Calculated properties

At the r²SCAN level, PtZn (P4/mmm) (using the NiZn cell parameters) shows an in-plane ρ_0 × λ (⊥ c) of 12.83 10⁻¹⁶ Ω m² and a product of resistivity and electron mean free path along the c direction of 6.740 10⁻¹⁶ Ω m². At the SevenNet-0 (machine-learned potential) level, HfWN₂ (P6̄m2) shows a mean atomic volume of 11 A^3/atom. At the GGA-PBEsol level, ScCuS₂ (P3m1) shows a lowest Γ-point phonon frequency excluding acoustic modes (imaginary reported as negative) of 108.7 cm^-1, a mean phonon thermal conductivity κ_ph at a temperature of 300 K of 5.333 W/m·K, a lattice contribution to the thermal conductivity normal to the c axis at 300 K of 5.854 W/m·K, a c-axis lattice thermal conductivity at 300 K of 4.291 W/m·K and an average lattice thermal conductivity of the isotopically pure crystal at 300 K of 5.357 W/m·K. According to DFT-LDA, YAu2 (I4/mmm) (on the lattice of ScAu2) has a calculated bandgap energy of 0.0 eV.